{"compound": "monoclinic Rb₂BaThSe₄", "space_group": "P2/m", "method": "r2SCAN+SOC", "valence-band spin splitting Δv [meV]": 0.00, "k-linear spin-splitting coefficient of the valence band [eV Å]": 0.00, "spin splitting of the conduction band [meV]": 0.00, "spin-splitting parameter α of the conduction band [eV Å]": 0.00}
{"compound": "triclinic KHg₂AlBr₄", "space_group": "P1", "method": "r2SCAN+SOC", "valence-band spin splitting Δv [meV]": 0.00, "k-linear spin-splitting coefficient of the valence band [eV Å]": 0.08, "spin splitting of the conduction band [meV]": 93, "spin-splitting parameter α of the conduction band [eV Å]": 0.38}